Simulation summary

With r²SCAN, we obtain for a (1 1 0) slab of tetragonal TcAlGe (space group I4mm, No. 107) a surface energy of 1.9 J/m2.
With r²SCAN, we obtain for a (1 3 0) slab of orthorhombic ZrSnO4 (space group Cmmm, No. 65) a surface energy of 1.5 J/m2.
With PBEsol, we obtain for the (301) surface of Ba3Bi4O12 (space group Im-3) a surface energy of 0.8 J/m2.
Calculations on a (10-14) slab of rhombohedral KBa3Hf2Nb2O12 (space group R-3m, No. 166) with r²SCAN+rVV10 yield a surface energy of 1.3 J/m2.
With r²SCAN, we obtain for a (1 0 2) slab of tetragonal PrB2C2 (space group P4/mbm, No. 127) a surface energy of 1.8 J/m2.
With r²SCAN, we obtain for the (11-22) surface of Mg9Si5 (space group P63/m) a surface energy of 0.9 J/m2.
Calculations on a (2 1 1) slab of cubic Cs3AsTe3 (space group P2_13, No. 198) with r²SCAN+rVV10 (remark: perhaps lowered by a distortion) yield a surface energy of 0.2 J/m2.
With r²SCAN, we obtain for a (0001) slab of hexagonal Sc2HfB6 (space group P6/mmm, No. 191) a surface energy of 3.5 J/m2.
With r²SCAN, we obtain for a (10-10) slab of hexagonal Y2InGa3O9 (space group P6_3cm, No. 185) a surface energy of 1.1 J/m2.
Calculations on the (111) surface of MgZr4N6 (space group C2/m) with r²SCAN yield a surface energy of 1.4 J/m2.
With r²SCAN, we obtain for a (1 1 1) slab of monoclinic Sr3La2O6 (space group C2/m, No. 12) a surface energy of 0.7 J/m2.
With r²SCAN+rVV10, we obtain for the (11-1) surface of Ag2SiTe3 (space group Cc) a surface energy of 0.4 J/m2.
Calculations on a (1 1 0) slab of monoclinic Pb4Sn2SbAsO13 (space group C2, No. 5) with r²SCAN (remark: perhaps lowered by a distortion) yield a surface energy of 0.8 J/m2.
With PBEsol, we obtain for a (0 0 1) slab of tetragonal ordered Tc3Ge0.5Si0.5 (space group P4/mmm, No. 123) a surface energy of 2.1 J/m2.
With r²SCAN, we obtain for a (1 1 4) slab of tetragonal TiRhPt6BeSi (space group I4mm, No. 107) a surface energy of 2.1 J/m2.
With r²SCAN, we obtain for the (10-11) surface of ScS (space group P63/mmc) a surface energy of 1.2 J/m2.
With r²SCAN, we obtain for a (1 1 2) slab of tetragonal Y2Au6Cd (space group I4/mmm, No. 139) a surface energy of 0.9 J/m2.
With r²SCAN+rVV10, we obtain for the (100) surface of CoGeTe (space group P21/c) (no spin) a surface energy of 1.0 J/m2.
Calculations on the (11-23) surface of ZnPdO3 (space group R3c) with r²SCAN+rVV10 (remark: may be polar) yield a surface energy of 1.9 J/m2.
Calculations on a (0 0 1) slab of triclinic K2Hf3O6(O2) (space group P-1, No. 2) with r²SCAN yield a surface energy of 0.3 J/m2.
Calculations on a (0001) slab of rhombohedral ScIr(BO3)2 (space group R-3, No. 148) with r²SCAN yield a surface energy of 1.7 J/m2.
With r²SCAN, we obtain for the (101) surface of anatase-type ZrO2 (space group I41/amd) a surface energy of 1.0 J/m2. In the lab, ZrO2 (amorphous) shows a mean surface energy of 0.7 J/m² (surface enthalpy, derived from experimental data).
With r²SCAN+rVV10, we obtain for a (1 0 1) slab of orthorhombic InGe2P (space group Pmn2_1, No. 31) (remark: may be polar) a surface energy of 1.1 J/m2.
Calculations on the (102) surface of MgGa2SiAs4 (space group I-42m) with r²SCAN+rVV10 yield a surface energy of 0.8 J/m2.